r2SCAN meta-GGA predicts that the F_O–V_O complex in monoclinic hafnium(IV) oxide (on the O site with 4 Hf neighbours at a mean 2.20 Å and the O site with 3 Hf neighbours at a mean 2.08 Å, net spin 0 μB at charge -1 and 1 μB at charge -2) (remark: a lower electronic state was found; one charge would lose its carrier to a band; from an extrapolated curve; such barriers missed their lab check, and real ones can be far lower) has a Marcus activation energy for electron capture by the defect in charge state -1 of 0.23 eV. optB88-vdW//rev-vdW-DF2 predicts that SiH4 adsorbed on the Cp-precovered, Ni/Si-terminated NiSi(111) surface (1.9 Cp/nm²) (1.54 nm² cell) (remark: the same calculation in rev-vdW-DF2 missed its lab check on clean surfaces) has an E_ads (negative if bound) of -0.39 eV. scalar-relativistic r²SCAN gives an isolated pair of neutral Zn and Hf atoms (lowest electronic state found, positive if the Hf end is positive) a dipole moment at a separation of 2.4 Å of 0.37 D and a dipole moment at a separation of 2.6 Å of 0.32 D. PBEsol (partly with r²SCAN force constants) + T-matrix and Boltzmann transport predicts that B on N's site in beta-Si3N4 (P63/m) (2c (on the threefold axis) N site, neutral, B relaxed off the site, 1e20 defects/cm³, averaged over directions) (remark: the same calculation in r2SCAN missed its lab check; this method makes the pure crystal's conductivity far too high) has a κ_lat at 300 K with the defects modeled as pure mass disorder of 161 W/(m·K) and a lattice thermal conductivity at 300 K with defect scattering from force-constant changes only of 107 W/(m·K). r²SCAN on r²SCAN+rVV10 geometries gives a vacancy of N at the 180° domain wall on (21-30) in wurtzite AlN (an IDB* with a kink every 2½ cells, whose step moves those kinks, at +4% biaxial strain across the polar axis, charge +1, one defect per 83 Å² of wall) (remark: not checked against measurements) an energy barrier for moving the defect-free domain wall over the same wall area of 0.678 eV. r2SCAN meta-GGA gives H bound to a monovacancy in cubic iridium (Ir) (No. 225) (H next to 3 Ir) a partial charge on hydrogen from Bader analysis of -0.05 e and a Bader atomic volume of hydrogen of 3.4 Å3. PBEsol ΔSCF on r²SCAN+rVV10 geometries predicts that a C atom (in C5H8O2; bonded to 2 C and O) of reacted acetylacetone (enol) (turned into C6H11O2 (with CH3 from the slab, on Si)) on α-cristobalite SiO2(101) surface with 4.9 Si-CH3 groups per nm² (coverage 0.61 per nm²) (remark: not checked against measurements; other products may be lower) has a C 1s XPS chemical shift with respect to the C atom of gaseous acetylacetone that is bonded to O and 2 C and lies 1.25, 1.43 and 1.50 Å from its non-hydrogen neighbours of -1.79 eV. r2SCAN meta-GGA gives interstitial Si in W5Si3 (I4/mcm) (remark: not checked against measurements) a migration volume in the basal plane of 4.5 Å3, a ν* (Vineyard), ⊥ c of 14 THz and an unstable-mode frequency (magnitude) at the saddle point for a jump in the ab plane of 2.4 THz. CCSD(T)//PBE0-D3(BJ) predicts that the gas-phase reaction AuCl(thf) → AuCl + THF (thf: tetrahydrofuran) has a BDE_298 of 142.0 kJ mol⁻¹. PBE0-D3(BJ)//ωB97X-D3(BJ) predicts that the gas-phase dissociative electron attachment e⁻ + GaCl2(dmp) → GaCl(dmp) + Cl⁻ (dmp: 3-dimethylaminopropyl) (remark: not checked against measurements) has a thermochemical threshold E_th(0 K) of 1.10 eV. HSE06 hybrid DFT predicts that the Ti_Zr defect in monoclinic zirconium(IV) oxide (in its lowest form at each charge) (remark: the supercell may bias an open shell's anisotropy; not checked against measurements) has a change in defect formation energy at -1.5% volumetric strain under hydrostatic deformation, charge state -1, Fermi level at the VBM of -32 meV, a change in defect formation energy at +1.5% volumetric strain under hydrostatic deformation, charge state -1, Fermi level at the VBM of 50 meV, a change in defect formation energy at -2% biaxial strain in the (001) plane for charge state -1, with the Fermi level at the VBM of 0 meV, a change in defect formation energy at +2% biaxial strain in the (001) plane for charge state -1, with the Fermi level at the VBM of 15 meV, a formation energy change ΔE_form at the VBM for defect charge -1 (uniaxial stress ∥ [100], -1% strain) of 20 meV and a formation energy change ΔE_form at the VBM for defect charge -1 (uniaxial stress ∥ [100], +1% strain) of -25 meV. DD-PBE0 predicts that oxygen interstitial (O_i) in amorphous In-Ga oxide with In:Ga = 1:1 (at a site where it rests at charge 0 as a peroxide ion, with O bonded to Ga at 1.93 Å, and O bonded to Ga at 1.87 Å, Ga at 1.91 Å) (remark: a learned potential made the glass; not checked against measurements, and a related check on crystals missed; a single hole may be bound too weakly; one site in one model) has a correlation energy U of -0.37 eV.